β-iron monoboride, biaxially strained by -1.6% in the (001) plane by PET-OMat-S (machine-learned potential) => energy relative to the unstrained cell 5.824 meV/atom, mean in-plane stress, positive in tension -7.501 GPa
CoCu3 (Cmmm, no. 65), uniaxial [100] strain of +3%, laterally clamped by MEAM (force field) => energy relative to the unstrained cell 7.523 meV/atom, uniaxial stress, positive in tension 6.464 GPa
WMo2AlN4 (Cm, no. 8), biaxially strained by +0.75% in the (001) plane by MACE-MPA-0 (machine-learned potential) => energy relative to the unstrained cell 0.887 meV/atom, mean in-plane stress, positive in tension 1.639 GPa
PbSiGe2 (P3m1, no. 156), +1.5% biaxial strain parallel to (0001), zero out-of-plane strain by r²SCAN (remark: doubtful: it includes the strain energy of another functional's geometry) => energy relative to the unstrained cell 12.06 meV/atom
Mg2SSe (P-4m2), +3.6% biaxial strain in the (001) plane, other dimensions held by GGA-PBE => energy relative to the unstrained cell 20.04 meV/atom, mean in-plane stress, positive in tension 3.358 GPa
YFeCu (Imma, no. 74), biaxially strained by -1% in the (001) plane by CHGNet 0.3.0 (machine-learned potential) => energy relative to the unstrained cell 0.804 meV/atom, mean in-plane stress, positive in tension -0.780 GPa
CdO, sheet, -2.4% biaxial strain in its plane by rSCAN (remark: doubtful) => energy relative to the unstrained cell 17.92 meV/atom, mean in-plane stress, positive in tension -2.181 N/m
Ge3Sb2S3Te3 (Cm, no. 8), biaxially strained by -0.75% in the (100) plane by GGA-PBEsol => energy relative to the unstrained cell 0.875 meV/atom, mean in-plane stress, positive in tension -0.621 GPa
HfZr3O8 (Amm2), +1% biaxial strain in the (010) plane, other dimensions held by GGA-PBEsol => energy relative to the unstrained cell 2.307 meV/atom, mean in-plane stress, positive in tension 3.842 GPa
1T-tin disulfide, biaxially strained by -1.2% in the (0001) plane by r2SCAN+D3(BJ) => energy relative to the unstrained cell 3.611 meV/atom, mean in-plane stress, positive in tension -2.063 GPa
ordered GaP0.25As0.75 (Pc, no. 7), biaxially strained by +3% in the (010) plane by PET-OMat-S (machine-learned potential) => energy relative to the unstrained cell 17.50 meV/atom, mean in-plane stress, positive in tension 3.860 GPa
zirconium tetrabromide (P2/c, no. 13), biaxially strained by -3% in the (001) plane by rev-vdW-DF2 => energy relative to the unstrained cell 5.077 meV/atom, mean in-plane stress, positive in tension -0.760 GPa
ordered AlAs0.5Sb0.5 (R3m, no. 160), biaxially strained by +1% in the (0001) plane by PET-OMat-S+D3(BJ) (machine-learned potential) => energy relative to the unstrained cell 2.074 meV/atom, mean in-plane stress, positive in tension 1.274 GPa
Co2SSb2O (Pm, no. 6), biaxially strained by -0.75% in the (010) plane by GGA-PBE => energy relative to the unstrained cell 1.181 meV/atom, mean in-plane stress, positive in tension -1.552 GPa
BaPbZr2O6 (Pmm2), +1% biaxial strain in the (001) plane by GGA-PBE => energy relative to the unstrained cell 2.119 meV/atom, mean in-plane stress, positive in tension 2.467 GPa
PtPI, sheet, isotropic in-plane strain of +1% by PET-MAD-S 1.6 (machine-learned potential) => energy relative to the unstrained cell 1.991 meV/atom, mean in-plane stress, positive in tension 0.826 N/m